DFT results

compound; case; method; remark; result
OH-terminated β-Ga2O3(010) with 5.8 terminal and 5.8 bridging hydroxyls per nm²; Zn atom (bonded to 4 O of the surface) of the adsorbed product of the step O-H* + O-ZnEt* → (O)2Zn* + C2H6 (earlier: ZnEt2 binds at O-H and loses Et as C2H6), areal coverage of 0.73 per square nanometer; r2SCAN ΔSCF on r2SCAN+rVV10 geometries; "its lab check passed, but had no case like this; its calibration, in a metal, may not carry over; the product may have lower forms"; Zn 2p3/2 binding energy (referenced to the vacuum level of the adsorbate-free surface, calibrated to one measured line) 1027.03 eV
polar orthorhombic (Pca21) ZrO2; (011) film at -2% biaxial strain, uniform polarization reversal through the tetragonal structure; r2SCAN+rVV10; "this method missed its lab check; real films switch at far lower fields"; "ideal coercive field from the steepest point of the switching energy profile, forward 10.3 MV/cm; Ec (intrinsic, max. path slope, backward) 9.9 MV/cm"
Ge(100)-(2×1), with one Br on each dimer atom; etch step (*Ge)2(*GeBr)GeBr + Br2(g) → (*Ge)2GeBr2 + *GeBr2 (Br2 breaking the Ge-Ge dimer bond), 1.28 nm² cell; HSE06-D3(BJ)//r2SCAN+rVV10; "r2SCAN+rVV10 missed its lab check on barriers; a lower path may exist"; E(TS) − E(separated reactants) 0.40 eV
initially unpassivated tungsten (110) surface with nitrogen adsorbed to an areal density of 10.6 atoms/nm²; removal of one surface atom as W(g), simulation cell with a 0.85 nm² cross-section parallel to the surface; rev-vdW-DF2//r2SCAN+rVV10; "not checked against measurements; a rebuilt layer, which a real surface needn't reach; an upper bound"; removal energy at the easiest site found, with any ligands taken from the surface 9.49 eV
H(ads) on CoSi(100) with Co/Si termination and 5.1 I(ads) per nm² already present; 1.17 nm² of surface per periodic cell; rev-vdW-DF2; the search may have missed a lower arrangement of the layer; shortest H-Co distance (adsorbate H, surface Co) 1.62 Å
WOF4·(CH3)2NNH2 reactant complex preceding gas-phase protolysis to WO(CH3N(CH3)NH)F3 + HF; singlet state; PBE0-D3(BJ)//ωB97X-D3(BJ); not checked against measurements; enthalpy at 298 K with respect to the infinitely separated reactants -100.3 kJ/mol
bare (110) face of AlAs; reaction Sb2(g) → Sb2* (adsorption of a growth species), calculated in a cell of 1.36 square nanometers; HSE06-D3(BJ)//r2SCAN+rVV10; its k-points omit Γ, so the gap may be too wide; "calculated electronic gap of the thin slab with its surface states, prior to adsorption 2.20 eV; slab HOMO before adsorption w.r.t. the vacuum level -6.00 eV; vacuum-aligned LUMO of the slab without the adsorbate -3.80 eV; calculated slab band gap with the molecule adsorbed 1.86 eV; top of the occupied states of the slab with the molecule adsorbed, relative to vacuum -5.52 eV; lowest unoccupied level of the slab with the molecule adsorbed, relative to vacuum -3.65 eV"
wurtzite ZnS containing 4.17 at.% calcium relative to total cations; unstressed single-domain crystal, disorder represented by a single Zn46Ca2S48 quasirandom cell; HSE06; not checked against measurements; "elastic constant C11 116 GPa; elastic constant C12 55 GPa; elastic constant C13 45 GPa; elastic constant C33 129 GPa; elastic constant C44 27 GPa"
SiH4* → SiH3* + H* on Mo(321) precovered with 10.8 F/nm²; 1.11 nm² of surface per periodic cell; rev-vdW-DF2; "this method missed its lab check on clean surfaces' barriers; the layer rearranges into a higher form than its reference, and a lower one may exist; the saddle has no imaginary mode on a rigid slab"; reverse activation barrier from the separately adsorbed products 0.40 eV
bare MgO (100) substrate; "C atom (in C5HF6O2; bonded to H and 2 C) of reacted hexafluoroacetylacetone (enol) (split into C5HF6O2 (on Mg) and H (on O)), areal coverage of 0.71 per square nanometer"; r2SCAN on r2SCAN+rVV10 geometries; "other products may be lower; less sure, as electrons probably drifted into a level that the hole pulls down"; "C Bader charge (core-hole state, incl. hole charge) -1.25 e; number of electrons gained by the adsorbate on core-hole formation from Bader analysis, which overestimates the charge transfer 0.21"
β-Si3N4(0001) with surface densities of 6.0 nm⁻² for NH2 and 6.0 nm⁻² for NH; band of the Si-N stretch of NH2 bonded to Hf and Si (4 modes per cell) at the reacting site before the step N-H* + N-HfCl3* → (N)2HfCl2* + HCl (earlier: HfCl4 binds at N-H and loses Cl as HCl), cell covering 1.5 square nanometres; PBEsol; such values missed their lab check in r2SCAN+rVV10; intensity-weighted harmonic frequency ΣI_iω_i/ΣI_i 785 1/cm
bixbyite Y2O3; H_i-Ca_Y associate, charge -1, spin 1/2, on the Y site with 6 O at a mean 2.28 Å, about C1 symmetry, nucleus: O with 4 Y at 2.24 to 2.34 Å and 1 H at 2.54 Å, 2.54 Å from the atom with the most spin, mean of 2 alike; r2SCAN on HSE06 geometries; this charge is never the stable one; "¹⁷O quadrupolar coupling constant CQ -0.87 MHz; Voronoi spin population of the atom 0.041 electrons"